Computed values

Calculations on the Al4CoRh2Ru (110) surface (space group P4mm, No. 99) (film 8.3 angstroms in thickness) with DFT-PBEsol yield an E_surf of 2.35 J/m^2.